Compound  Symmetry  Case  Method  IP [eV]
AlInN2  R3m  (11-20) surface, 8.3-Å-thick slab  HSE06@PBE  5.9
LiCl  -  slab model of the (110) surface, ca. 7 Å thick, outermost lithium exchanged for silver  DFT-PBEsol  6.1